DFT results

PBE+U predicts that Na2LiFeF6 in P-3m1 (remark: without LO-TO splitting) has a top zone-centre optical mode of 670 cm⁻¹.
PBEsol gives SiGe in Imm2 (-1% biaxial strain in the (001) plane) a volume of 22 Å^3/atom.
PET-OMat-S (machine-learned potential) predicts that an ultrathin sheet of ReSTe has a mean in-plane stiffness (2D Young's modulus) of 54.83 N/m.
PBEsol predicts that monoclinic HfZrSnGeO₈ in Pm, monoclinic (-1.5% axial strain along [001] at fixed cross-section) has a mean nearest-neighbour distance of 1.988 Å, a shortest center-to-vertex distance in the Hf coordination polyhedron of 2.047 Å and a longest center-to-vertex distance in the Hf coordination polyhedron of 2.082 Å.
PBE+D3(BJ) gives tetragonal Rb₂Na₂OBr₂ in I4/mmm, tetragonal an E_f of -1.5 eV per atom.
GLLB-SC predicts that an ultrathin sheet of PbS has a directional harmonic mean hole mass ⟨1/mh*⟩⁻¹ of 0.191 mₑ.
PBEsol predicts that Pb2HfZrO6 in P4mm (+2% biaxial strain in the (100) plane, other dimensions held) has a CBM effective mass of 0.34 mₑ.
PBE+D3 gives a sheet of In4Ga2Se5S (-1.5% biaxial strain in its plane) (remark: doubtful) an electron affinity of 3.8 eV.